Crystal	Space group	Case	Theory	Surface formation energy [J m⁻²]
PrCo2Ge2	I4/mmm	(116) slab	r²SCAN	1.4
SrCaGe	Pnma	(101) slab	r²SCAN	0.7
KBa2Al2F11	I4/mmm	(112) slab	r²SCAN	0.4
NbPt	Pmma	(111) slab	r²SCAN	2.2
Th2Ge	I4/mcm	(001) slab	r2SCAN+rVV10	1.6
Zr2Ni2In	P4/mbm	(001) surface, no spin	r²SCAN	2.0
LaPd2Ga2	P4/nmm	(001) slab	r²SCAN	1.3
Zn3Cr3O8	R-3m	(01-12) slab	r2SCAN+rVV10	1.6
CdZn2Se3	Cc	(101) surface	r²SCAN	0.4
RuGe2	C2/m	(110) slab	RPBE	1.0
MgCdZn2Te4	I-4	(110) slab	r²SCAN	0.3
Ta2Mn3Ir	R-3m	(11-20) slab	r²SCAN	2.5